rhombohedral Bi2Sr3 [R-3c, rhombohedral] by hybrid DFT (HSE06) => calculated minimum vertical gap between the valence and conduction bands 1.02 eV
trigonal Ca2CrO6Sb [P-31c, trigonal] by r²SCAN+U => formation energy from the elements -2.60 eV per atom
ZrI2 [Pmn21] by r²SCAN+D3 => magnetic moment per atom 0.00 Bohr magnetons per atom
trigonal Au6Cs4S5 [P31m, trigonal] by hybrid DFT (HSE06) => calculated bandgap energy 3.12 eV
monoclinic Br2CaCu2Te [P21/c, monoclinic] by HSEsol => formation energy from the elements -1.20 eV per atom
rocksalt BiLu by DFT (r2SCAN) => mean atomic volume 29.8 Å3/atom
trigonal C2MnN4 [P-3m1, trigonal] by r²SCAN+rVV10 => magnetic moment per atom 0.00 Bohr magnetons per atom
orthorhombic Lu6NiTl2 [Immm, orthorhombic] by DFT (r2SCAN) => mean atomic volume 25.6 Å3/atom
monoclinic Cl4CsITi2 [C2/m, monoclinic] by r²SCAN+rVV10 => formation energy from the elements -1.78 eV per atom
Cu3Mo2Cl9 [Cm] by DFT (r2SCAN) => highest magnetic moment on any atom 1.70 μB, magnetization 0.00 T
monoclinic Cl9Cs5Ni2 [C2/m, monoclinic] by r²SCAN+U => formation energy from the elements -1.79 eV per atom
hexagonal CoGeH2Pa [P-6m2, hexagonal] by the learned potential PET-OMATPES, at its own relaxed structure and not DFT's => volume after relaxation with a machine learning potential 11.50 Å3/atom, E_f (MLIP energies, MLIP-relaxed geometries) -0.527 eV per atom, energy relative to competing phases from a machine-learning potential at its own optimized geometries -85 meV/atom
monoclinic Mn3P4 [C2/m, monoclinic] by DFT (r2SCAN) => mean atomic volume 13.6 Å3/atom
L21 GaMnRu2 by DFT (r2SCAN) => crystallographic density D_x 10.26 g/cm³, E_coh 5.00 eV per atom, electronic density of states at the Fermi level N(E_F) 0.43 per eV per atom
hexagonal Co3Ga2Y [P6/mmm, hexagonal] by DFT (r2SCAN) => highest magnetic moment on any atom 1.86 μB, magnetization 0.00 T, absolute DOS spin polarization at E_F 0.0 %, ferromagnetic stabilization energy relative to the lowest competing magnetic order -12 meV per magnetic atom
cubic Cl6Cs2LiSc [Fm-3m, cubic] by r²SCAN+rVV10 => crystallographic density D_x 3.35 g/cm³, signed distance to the hull of all other phases (positive above) -21 meV/atom, E_coh 3.99 eV per atom